Calculated properties

| formula | symmetry | theory | optical transition energy (median) [eV] |
|---|---|---|---|
| CuCNO | P6_3mc, no. 186 | SCAN+rVV10 | 6.943 |
| CsSrBr3 | P4/mbm, no. 127 | revM11 | 14.44 |